crystal, space group, theory, result
BaCa2BiAs, P4mm, r2SCAN+rVV10, second-order elastic constant C11 56.4 GPa; second-order elastic constant C12 11.2 GPa; second-order elastic constant C13 21.8 GPa; second-order elastic constant C33 27.6 GPa; second-order elastic constant C44 6.0 GPa; second-order elastic constant C66 19.9 GPa
MnSiN2 (manganese silicon nitride), Pna21, r²SCAN, largest local spin moment inside an integration sphere 3.87 Bohr magnetons; avg. spin splitting (VBM − 1 eV to VBM) 0.024 eV; average spin splitting within 1 eV above the conduction band minimum 0.024 eV; energy difference E_non-AM − E_AM between the most stable non-altermagnetic and altermagnetic orders 34 meV per magnetic atom
IrPuCaO6, P-31c, r²SCAN, separation of the two highest valence bands in the VBM spin channel 0.26 eV
RbAcSn2Br8, P-1, r2SCAN+rVV10, average net Bader charge per Rb atom 0.85 e; average net Bader charge per Ac atom 2.18 e; average net Bader charge per Sn atom 1.21 e; average net Bader charge per Br atom -0.68 e
Al2ZnCuPt4, R-3m, r²SCAN, ε_2 at 3 eV excluding the intraband (Drude) term 8.5; ε_2 at 5 eV excluding the intraband (Drude) term 6.0
Co2MgLa2, P4/mbm, r²SCAN, average volume of lanthanum atoms by Bader partitioning 25.1 Å3; average volume of magnesium atoms by Bader partitioning 18.2 Å3; average volume of cobalt atoms by Bader partitioning 25.7 Å3
Pt2Rh3Mo3, Pmmm, r²SCAN, E_form -0.2 eV per atom
BiNbHf, C2/m, r²SCAN, Hf 5d contribution to N(E_F) in states per eV per Hf atom 0.78; Nb 4d contribution to N(E_F) in states per eV per Nb atom 0.87; Bi 6s contribution to N(E_F) in states per eV per Bi atom 0.013; Bi 6p contribution to N(E_F) in states per eV per Bi atom 0.25
IrFe8Mo3, P3m1, r²SCAN, E_form 0.1 eV per atom
ScNiIn, P-62m, r²SCAN, shear modulus G 40.3 GPa; Young's modulus (Y) 107 GPa; Poisson coefficient 0.33; crystal density 6.86 g/cm³; bulk modulus (K) 105 GPa; universal elastic anisotropy (A_U) 1.0
C11H10ClN3O, P-1, HSE, calculated E_g (direct) 4.38 eV; calculated energy gap including spin-orbit interaction 4.37 eV
cubic CoSe2, Pa-3, r²SCAN, volume magnetization μ_0M 0.23 T; spin polarisation P(E_F) 99 %
CaAu4Si2, Cmmm, r²SCAN, reflectance (λ = 450 nm) 51 %; reflectance (λ = 550 nm) 47 %; reflectance (λ = 633 nm) 56 %; reflectance (λ = 650 nm) 55 %
Zn2CuMg2, Pmmn, r²SCAN, average volume of magnesium atoms by Bader partitioning 6.8 Å3; average volume of copper atoms by Bader partitioning 19.3 Å3; average volume of zinc atoms by Bader partitioning 23.6 Å3
VTaAg6Se8, P-4m2, r2SCAN+rVV10, zz component of the Ta electric-field-gradient tensor in its principal axis system -0.45 ×10²¹ V/m²; tantalum electric field gradient (EFG) asymmetry parameter 0.00; absolute value of the nuclear quadrupole coupling constant of tantalum 34.3 MHz; highest Ta NQR frequency 7.35 MHz; zz component of the V electric-field-gradient tensor in its principal axis system 0.115 ×10²¹ V/m²; vanadium electric field gradient (EFG) asymmetry parameter 0.00
SnNb4C2S, P-6m2, r²SCAN, shear modulus G 89.2 GPa; Young's modulus (Y) 230 GPa; Poisson coefficient 0.29; crystal density 7.62 g/cm³; bulk modulus (K) 179 GPa; universal elastic anisotropy (A_U) 0.18